Simulation summary

[r²SCAN+rVV10//rev-vdW-DF2] reaction CH3OH* → CH3* + OH* on Mo(321) precovered with 1.2 PhEt per nm², 1.67 nm² cell, PhEt: ethylbenzene (remark: the same calculation in rev-vdW-DF2 missed its lab check on clean surfaces' barriers; the clean surface's cell may differ in width): TS energy shift, covered minus clean surface, gas-referenced = 0.21 eV
[rev-vdW-DF2] the reaction CH3CH2I* → CH3CHI* + H* on Ru(0001) precovered with 2.5 acac per nm², 1.59 nm² cell, acac: acetylacetonate (remark: this method missed its lab check on clean surfaces' barriers; the barrier may be too high, as the path starts above the reactants' lowest state; the clean surface's cell may differ in width; the clean surface's value is doubtful): TS energy shift, covered minus clean surface, gas-referenced = 1.60 eV